r²SCAN predicts that SnGeSe4 (101) (space group P-42c, tetragonal) (15.1 Å thick film) has a calculated min. direct gap of 0.768 eV. DFT-LDA gives the (11-20) surface of HgSnS (space group P3m1) (9.9 Å film) a valence band maximum below the vacuum level of 5.04 eV. rVV10 predicts that an isolated sheet of ruthenium triiodide (space group P-31m, trigonal) (1 ML) has a cleaving energy of 0.34 J m-2. r2SCAN+D3(BJ)-ATM gives Zn3CdSe2Te2 (11-20) (space group P3m1, trigonal) (4.2 Å thick film) an electron affinity of 3.04 eV. r²SCAN gives neutral Na on the Tl site (NaTl) in TlNaS3 (space group Cm, monoclinic) (30-atom supercell) an average outward displacement of the defect's nearest neighbors of -0.098 Å and a largest host-atom relaxation distance of 0.291 Å. r²SCAN predicts that a Ge dopant on a C site (GeC) in Zr4CN3 (space group P4/mmm, tetragonal) (site fraction 1/4) has a substitution energy of 4.14 eV. rVV10 predicts that an isolated sheet of CuAgS6 (space group C2/m, monoclinic) (2-layer) has an electron work function of 5.18 eV. GGA-PBEsol gives a Te dopant on a Ge site (TeGe) in pyrite-type GeN2 (site fraction 1/8) a substitution energy of 4.92 eV. DFT-LDA predicts that a (110) slab of PtRu3GeSi3 (with a thickness of about 11 Å) has an electron work function of 5.12 eV. MACE-MPA-0 (machine-learned potential) predicts that Sn6CuAu5 (space group P-31m, trigonal) (remark: without LO-TO splitting) has a highest-frequency Γ mode without LO–TO splitting of 168 cm^-1. BEEF-vdW predicts that a neutral Ge vacancy defect (VGe) (site 1 of 2) in Y8Ge5Sn (space group I-4, tetragonal) (28-atom supercell) has a density of states within about 0.4 eV of the Fermi energy of 0.651 states/eV per atom. HSE gives Ge5Si (space group P21, monoclinic) a calculated electronic band gap of 1.11 eV.